Computed values

formula, system, method, remark, energy change on moving a substitutional solute atom from bulk CoSi2 to the TaN fracture surface [eV]
Mn substituting for Co at the coincidence interface of Si-terminated CoSi2(111) with Ta-terminated WC-type TaN(0001), "one solute atom per 0.86 nm², matched at 7:12 surface cells, rotated by 10.9°, TaN strained by -2.2% and -2.2%", r²SCAN, "not checked against measurements; an idealized interface, with no sites tried inside the TaN; the conductor would break within itself first", 0.08